DFT results

Formula & Case & Method & Remark & Share of the named motion in the band [%] \\
\hline
hydroxylated (101) face of α-cristobalite SiO2 with 4.9 OH nm⁻² present as single silanols & band of the skeletal bend at CH bonded to two C and Hf (the higher in wavenumber of 2 such; 2 modes per cell) at the reacting site after the step O-H* + Hf(MeCp)2Me(OMe) → O-Hf(MeCp)2(OMe)* + CH4, 1.6 nm² cell & r²SCAN+rVV10 & the product may have lower forms & 42 \\